* ScHfV2O6 (P1, triclinic): r2SCAN+U bulk modulus 190 GPa
* Y2Mg2Pd3 (C2/m): r²SCAN bulk modulus 75 GPa
* ordered Hf0.5Zr1.5N (P-3m1, trigonal): r²SCAN bulk modulus 163 GPa
* cubic Zr2C (Fd-3m, cubic): r²SCAN bulk modulus 133 GPa
* Ni3Ge2 (R-3m, rhombohedral): r²SCAN bulk modulus 163 GPa
* Y2TaIr3 (P6_3/mmc, hexagonal): r²SCAN bulk modulus 189 GPa
* Sc2Pd3Ag3 (P63/mmc): r²SCAN bulk modulus 129 GPa
* Mg2GeBr6 (P-31m, trigonal): r2SCAN+rVV10 bulk modulus 21 GPa
* Y3RhIn3Sn2 (P-62m, hexagonal): r²SCAN bulk modulus 78 GPa
* ThSe3 (P2_1/m, monoclinic): r2SCAN+rVV10 bulk modulus 32 GPa
* MnCo4Ga3 (Pmmm): r²SCAN bulk modulus 169 GPa
* CuAu6Al (I4/mmm): r²SCAN bulk modulus 151 GPa
* Hf2ZrIr2CuAl3 (Amm2, orthorhombic): r²SCAN bulk modulus 167 GPa
* Y2PdSi3 (P6/mmm, hexagonal): r²SCAN bulk modulus 110 GPa
* Mg2HfZn9 (R-3m, rhombohedral): r²SCAN bulk modulus 94 GPa
* C24H38Cu4I6N4O4 (P-1): r2SCAN+rVV10 bulk modulus 13 GPa
* BaCu(CO3)F2 (Pbcm): r²SCAN bulk modulus 71 GPa
* YSc7 (Immm): r²SCAN bulk modulus 52 GPa
* Nb4SnGeC2 (P-6m2): r²SCAN bulk modulus 184 GPa
* SbAsTe3 (C2/m, monoclinic): r2SCAN+rVV10 bulk modulus 25 GPa
* Sc2Rh3Pt3 (Pmmm, orthorhombic): r²SCAN bulk modulus 214 GPa
* YAgTeSe (Cmm2): r2SCAN+rVV10 bulk modulus 54 GPa
* CsFe4HC13O13 (Cc): r2SCAN+rVV10 bulk modulus 12 GPa
* Ba5Cr3O12F (P63): r2SCAN+U bulk modulus 64 GPa